Computed values

Within r2SCAN+rVV10, monoclinic LiWO3(OH)·H2O [P2_1] is found to have a computed band gap of 2.94 eV. cubic LiOs2Si [Fm-3m] was studied in r²SCAN, where its formation energy equals -0.08 eV per atom.